According to r²SCAN, CdGeBi<sub>2</sub> (I-42d) has a density of states within about 0.2 eV of the Fermi energy of 0.071 states/eV per atom.
According to rVV10, Mo<sub>2</sub>O<sub>2</sub>IBr<sub>3</sub> (P1) (remark: doubtful: it relaxed to a cell whose proportions differ from the given one's by over 8%) has a density of states within about 0.2 eV of the Fermi energy of 0.465 states/eV per atom, a degree of spin polarisation around E<sub>F</sub> of -2.97 % and a maximum local spin moment of 0.690 μB.
At the HSE06 level, RhSn2 (Fm-3m) shows a density of states within about 0.2 eV of the Fermi energy of 0.316 states/eV per atom and an average electron speed at the Fermi level of 9.899 10⁵ m/s.
At the vdW-DF3-opt2 level, Zn<sub>2</sub>AuMg<sub>3</sub> (P4/mmm) shows a density of states within about 0.2 eV of the Fermi energy of 0.300 states/eV per atom.
According to HSE06, Ta<sub>2</sub>ZrNbSi<sub>2</sub> (Fmm2) (using the HfZrTa<sub>2</sub>Si<sub>2</sub> cell parameters) has a density of states within about 0.2 eV of the Fermi energy of 0.498 states/eV per atom.
According to LDA, Pd<sub>5</sub>YSb (P4/mmm) has a density of states within about 0.2 eV of the Fermi energy of 0.223 states/eV per atom.
At the HSEsol level, ZnPd<sub>2</sub>Ba (R-3m) shows a density of states within about 0.2 eV of the Fermi energy of 0.330 states/eV per atom and an average electron speed at the Fermi level of 7.430 10⁵ m/s.
According to r²SCAN, PbGeSi<sub>3</sub> (R3m) has a density of states within about 0.2 eV of the Fermi energy of 0.120 states/eV per atom.
According to LDA (VWN), NiCr<sub>2</sub> (Fd-3m) has a density of states within about 0.2 eV of the Fermi energy of 0.982 states/eV per atom.
At the PBEsol level, Ir<sub>2</sub>Ti<sub>3</sub>Si<sub>3</sub> (P-62m) (using the Ti<sub>3</sub>Ir<sub>2</sub>Ge<sub>3</sub> cell parameters) shows a density of states within about 0.2 eV of the Fermi energy of 0.743 states/eV per atom.
At the HISS level, GaCuZr<sub>4</sub> (I422) shows a density of states within about 0.2 eV of the Fermi energy of 0.632 states/eV per atom.
At the HSE06 level, ScHfN2 (P63/mmc) shows a density of states within about 0.2 eV of the Fermi energy of 0.221 states/eV per atom.
According to PBEsol, half-Heusler PtMgSb (-1% biaxial strain parallel to (110)) has a density of states within about 0.2 eV of the Fermi energy of 0.405 states/eV per atom, an average electron speed at the Fermi level of 8.041 10⁵ m/s, a strain energy per atom of 2.021 meV/atom and an average in-plane normal stress (+ tensile, − compressive) of -1.649 GPa.
At the mBEEF level, W<sub>3</sub>Ta (Immm) (-2% biaxial strain parallel to (001)) shows a density of states within about 0.2 eV of the Fermi energy of 0.364 states/eV per atom, an average electron speed at the Fermi level of 8.442 10⁵ m/s, a strain energy per atom of 21.30 meV/atom and an average in-plane normal stress (+ tensile, − compressive) of -11.10 GPa.
At the r2SCAN+SOC level, SnZn<sub>2</sub>CaSi (I-4m2) shows a density of states within about 0.2 eV of the Fermi energy of 0.154 states/eV per atom.
At the r2SCAN-L level, Zn<sub>3</sub>Zr<sub>4</sub>Hf (P4/mmm) (remark: doubtful: it relaxed to a cell whose proportions differ from the given one's by over 8%) shows a density of states within about 0.2 eV of the Fermi energy of 0.760 states/eV per atom.